DFT results

Task: estimate the r2SCAN+SOC result for HfZrCN (I4$_1$md).
Answer: formation energy -1.58 eV per atom